First-principles data

Q: What does DD-r²SCAN give for interstitial Nb in diamond cubic Si in Fd-3m (in its lowest form at each charge) (remark: the spin is unsure)?
A: The isotropic elastic dipole in charge state +1 with the Fermi level at the VBM (positive for lattice expansion) is 6.2 eV.

Q: What does RPBE give for a substitutional scandium atom in W (remark: the same calculation in PBEsol missed its lab check)?
A: The triply degenerate eigenvalue of the elastic dipole tensor (> 0 for dilatation of the crystal) is 4.8 eV.

Q: What does RPBE give for a substitutional niobium atom in Rh (remark: the same calculation in PBEsol missed its lab check)?
A: The triply degenerate eigenvalue of the elastic dipole tensor (> 0 for dilatation of the crystal) is 5.1 eV.

Q: What does DFT-r2SCAN give for an oxygen–vacancy defect pair (O_{F}–Va_{Ca}) in fluorite CaF₂ (lowest-energy configuration for each charge state) (remark: the supercell may bias an open shell's anisotropy; not checked against measurements)?
A: The isotropic elastic dipole in charge state -2 with the Fermi level at the VBM (positive for lattice expansion) is 10.4 eV.

Q: What does DFT-r2SCAN give for a calcium interstitial defect in zinc blende SiGe (ordered phase of the alloy, lowest-energy point on the hopping path) (remark: not checked against measurements)?
A: The isotropic elastic dipole in charge state +2 with the Fermi level at the VBM (positive for lattice expansion) is 14.6 eV.

Task: estimate the DFT-r2SCAN result for a substitutional ruthenium atom in Al (remark: the same calculation in PBEsol missed its lab check).
Answer: triply degenerate eigenvalue of the elastic dipole tensor (> 0 for dilatation of the crystal) -4.5 eV

Q: What does DFT-r2SCAN give for a vacant boron site in cubic BAs (lowest-energy configuration for each charge state) (remark: the spin is unsure; not checked against measurements)?
A: The diagonal component of the isotropic elastic dipole tensor, P11 = P22 = P33 (charge state 0, positive for lattice expansion) is -0.4 eV.

Task: estimate the RPBE result for the nickel–vacancy pair (Ni_{Ag}–Va_{Ag}) in Ag (at the energy minimum of the migration path) (remark: a rival form or path lies close; the same calculation in PBEsol missed its lab check).
Answer: triply degenerate eigenvalue of the elastic dipole tensor (> 0 for dilatation of the crystal) -5.8 eV

Q: What does RPBE give for interstitial B in fcc Ir in Fm-3m (in the lowest form on its migration path) (remark: the same calculation in PBEsol missed its lab check)?
A: The triply degenerate eigenvalue of the elastic dipole tensor (> 0 for dilatation of the crystal) is 18.7 eV.

Task: estimate the DFT-PBEsol result for interstitial Al in zinc-blende GaAs in F-43m (in the lowest form on its migration path) (remark: the same calculation in r2SCAN missed its lab check).
Answer: isotropic elastic dipole in charge state +3 with the Fermi level at the VBM (positive for lattice expansion) 11.4 eV

Task: estimate the RPBE result for Re on Ta's site in Ta in Im-3m (remark: the same calculation in PBEsol missed its lab check).
Answer: triply degenerate eigenvalue of the elastic dipole tensor (> 0 for dilatation of the crystal) -5.2 eV

Task: estimate the DFT-HSE06 result for a copper interstitial defect in 3C-SiC (at the energy minimum of the migration path) (remark: not checked against measurements).
Answer: isotropic elastic dipole in charge state +1 with the Fermi level at the VBM (positive for lattice expansion) 14.6 eV

Task: estimate the RPBE result for a vacancy of Mo in Mo in Im-3m (in the lowest form on its migration path) (remark: the same calculation in PBEsol missed its lab check).
Answer: triply degenerate eigenvalue of the elastic dipole tensor (> 0 for dilatation of the crystal) -8.7 eV

Task: estimate the DD-r²SCAN result for a vacant nitrogen site in c-BN (lowest-energy configuration for each charge state) (remark: not checked against measurements).
Answer: isotropic elastic dipole in charge state +1 with the Fermi level at the VBM (positive for lattice expansion) -2.1 eV

Task: estimate the DFT-r2SCAN result for substitutional fluorine on the nitrogen site in B1 ZrN (remark: not checked against measurements).
Answer: triply degenerate eigenvalue of the elastic dipole tensor (> 0 for dilatation of the crystal) 6.5 eV

Task: estimate the RPBE result for substitutional silicon on the tantalum site in B1 TaC (remark: not checked against measurements).
Answer: triply degenerate eigenvalue of the elastic dipole tensor (> 0 for dilatation of the crystal) -6.4 eV

Task: estimate the DFT-r2SCAN result for substitutional lithium on the ruthenium site in B2 AlRu (remark: not checked against measurements).
Answer: triply degenerate eigenvalue of the elastic dipole tensor (> 0 for dilatation of the crystal) 2.3 eV

Q: What does RPBE give for substitutional chromium on the nickel site in beta-AlNi (remark: not checked against measurements)?
A: The triply degenerate eigenvalue of the elastic dipole tensor (> 0 for dilatation of the crystal) is 4.6 eV.

Task: estimate the DFT-PBEsol result for In on Ti's site in rock-salt TiC in Fm-3m (remark: not checked against measurements).
Answer: triply degenerate eigenvalue of the elastic dipole tensor (> 0 for dilatation of the crystal) 12.2 eV

Task: estimate the DFT-r2SCAN result for Sn on Co's site in fluorite-type CoSi2 in Fm-3m (remark: not checked against measurements).
Answer: triply degenerate eigenvalue of the elastic dipole tensor (> 0 for dilatation of the crystal) 24.6 eV

Q: What does DFT-PBEsol give for interstitial H in Ni in Fm-3m (in the lowest form on its migration path) (remark: the same calculation in RPBE missed its lab check)?
A: The triply degenerate eigenvalue of the elastic dipole tensor (> 0 for dilatation of the crystal) is 3.1 eV.

Task: estimate the DFT-r2SCAN result for Be on Cu's site in Cu in Fm-3m (remark: the same calculation in PBEsol missed its lab check).
Answer: triply degenerate eigenvalue of the elastic dipole tensor (> 0 for dilatation of the crystal) -2.8 eV

Q: What does DFT-PBEsol give for a substitutional titanium atom in bcc Fe (remark: the same calculation in RPBE missed its lab check)?
A: The triply degenerate eigenvalue of the elastic dipole tensor (> 0 for dilatation of the crystal) is 5.3 eV.

Task: estimate the RPBE result for substitutional ruthenium on the nickel site in cubic NiSi₂ in Fm3̄m, cubic (remark: not checked against measurements).
Answer: triply degenerate eigenvalue of the elastic dipole tensor (> 0 for dilatation of the crystal) 2.4 eV